{"compound": "the gas-phase silylation Ta(N(CH3)2)5 + SiH2Cl2 → Ta(N(CH3)2)4(SiHCl2) + HN(CH3)2", "method": "r²SCAN-D4//ωB97X-D3(BJ)", "remark": "not checked against measurements", "transition-state enthalpy at 298 K (relative to the separated reactants, singlet path, step 2 of 2) [kJ/mol]": 89.1}
{"compound": "[Sn(C2H8NO)2(OH)2]²⁺ dissolved in water", "system": "seesaw, singlet, ligand bound by 2 alcohol OH, protonated at amine N ×2 and coordinated alcohol O ×2; ligand, in any protonation state: ethanolamine", "method": "ωB97M-V/SMD//B3LYP-D4 with 12 explicit outer waters", "total intrinsic atomic orbital charge on the outer waters [e]": 0.21}